According to DFT-HSE06, magnesium beryllium selenide (MgBe$_2$Se$_3$) (space group Cc) has a computed band gap E$_g$ of 3.55 eV.